{"formula": "ordered Sn₀.₂₅Ge₀.₆₂₅Si₀.₁₂₅", "sg": "No. 8", "case": "point defect V_{Si}[0], 32-atom cell", "xc": "r2SCAN", "mean outward shift of the defect site's first shell of neighbours [Å]": -0.390, "largest shift of a host atom [Å]": 0.581}
{"formula": "Ge3Te4", "case": "(001) film, about 12 Å thick", "xc": "HSE06", "work function [eV]": 4.87}